PET-OMat-S (machine-learned potential) predicts that FeNbF₆ (iron niobium fluoride) [Fm3̄m] (+0.5% biaxial strain in the (001) plane) has a lowest optical phonon at the zone centre (negative if imaginary) of 28.26 cm⁻¹.
DFT (r2SCAN) predicts that CdNiC₂O₆ [R3̄] (+2% biaxial strain in the (0001) plane, other dimensions held) has a lowest optical phonon at the zone centre (negative if imaginary) of 133.6 cm⁻¹.
DFT (r2SCAN) predicts that SnNb2O6 [C2/c] (-3% biaxial strain in the (001) plane) has a lowest optical phonon at the zone centre (negative if imaginary) of 54.78 cm⁻¹, a mean electronic relative permittivity of 6.379 and a long-wavelength refractive index (mean over directions) of 2.526.
hybrid DFT (HSE06) predicts that KTaAs₂ (potassium tantalum arsenide) [I4̄2d] (+0.8% biaxial strain in the (001) plane) has a lowest optical phonon at the zone centre (negative if imaginary) of 24.41 cm⁻¹.
PET-MAD-S 1.6 (machine-learned potential) predicts that chalcopyrite CuGaS₂ (+1.5% biaxial strain in the (001) plane, other dimensions held) has a lowest optical phonon at the zone centre (negative if imaginary) of 74.59 cm⁻¹.
PET-MAD-S 1.6 (machine-learned potential) gives KMgAsCl6 [P312] a lowest optical phonon at the zone centre (negative if imaginary) of 60.69 cm⁻¹.
PET-OMat-S (machine-learned potential) gives HgSc2Se2Te2 [C2] (on the lattice of HgGa2Se2Te2) a lowest optical phonon at the zone centre (negative if imaginary) of 20.21 cm⁻¹.
DFT (PBEsol) gives SnGe₃Si₈ [P3m1] a lowest optical phonon at the zone centre (negative if imaginary) of 46.70 cm⁻¹, a mean lattice thermal conductivity at 300 K of 36.18 W/(m K), a lattice thermal conductivity across the c axis at 300 K of 45.09 W/(m K) and a mean lattice thermal conductivity at 300 K with a single isotope of each element of 41.38 W/(m K).